| formula | space group | method | mean distance from Ge to its 5 nearest neighbours [Å] |
|---|---|---|---|
| ordered CaZn<sub>2</sub>Si<sub>1.5</sub>Ge<sub>0.5</sub> | Amm2 | DFT-r2SCAN | 2.526 |
| CaZn2SiGe | Cmcm | DFT-r2SCAN | 2.533 |